Computed values

Compound, Space group, Case, Theory, "log₁₀ of the MD-simulated 600 K Cu self-diffusivity D* (defect-free lattice, DFT-corrected machine-learning potential, may be an upper limit) [cm²/s]", Base-10 logarithm of the copper ion conductivity (or its upper limit) in the pristine crystal at 600 K from molecular dynamics using a DFT-corrected interatomic potential [S/cm], "Arrhenius barrier E_act for Cu diffusion in the ideal crystal, by MD with a DFT-corrected force field [eV]"
TlCu₅Se₃, P2₁/m, "element: Cu, temperature: 600, vacancies: 0", "PET-OMAD corrected by PBEsol, by classical dynamics", -6.63, -1.48, 0.57